According to SevenNet-l3i5 (machine-learned potential), substitutional Ru on the W site in hexagonal WAl5 (P6322, #182) (1 out of 6) has a substitution energy of -0.64 eV. According to r2SCAN, substitutional Na on the K site in rhombohedral potassium hydrosulfide (R3m, #160) (1 out of 12) has a substitution energy of 0.47 eV. At the r2SCAN level, substitutional Fe on the Nb site in hexagonal Nb3S4 (P63/m, #176) (1 out of 12) shows a substitution energy of 1.87 eV. According to r2SCAN, substitutional Al on the Fe site in orthorhombic Fe2CoPt3Ni2 (Pmmm, #47) (1 out of 8) has a substitution energy of -1.34 eV. According to LDA, substitutional Li on the Pb site in monoclinic PbBiO2F (P21/m, #11) (1 out of 6) (remark: doubtful: it includes the strain energy of another functional's geometry) has a substitution energy of 0.18 eV. According to r2SCAN, substitutional Mo on the Fe site (site 1 of 4) in rhombohedral ScTi3Fe8 (R3m, #160) (1 out of 24) (remark: doubtful) has a substitution energy of 1.09 eV. At the AM05 level, substitutional Ge on the B site (next to 1 F and 3 O) in trigonal BiB2O4F (P32, #145) (1 out of 6) (remark: doubtful: it includes the strain energy of another functional's geometry) shows a substitution energy of 4.74 eV. According to PET-OMat-S (machine-learned potential), substitutional Ag on the Pd site in delta-Pd2Al3 (1 out of 18) has a substitution energy of 1.79 eV. According to r2SCAN, substitutional Al on the B site in chalcopyrite CuBS2 (1 out of 10) has a substitution energy of -1.64 eV. At the r2SCAN level, substitutional Pb on the Ca site (13-fold site) in tetragonal Ca4In2O (I41/amd, #141) (1 out of 16) shows a substitution energy of 1.10 eV. According to PBEsol, substitutional Li on the Na site in cubic Fr2NaTlCl6 (Fm-3m, #225) (1 out of 4) has a substitution energy of 0.11 eV. At the PET-OMat-S (machine-learned potential) level, substitutional Au on the Pt site in rhombohedral Ca2Pt3Sn (R-3m, #166) (1 out of 12) shows a substitution energy of 0.59 eV.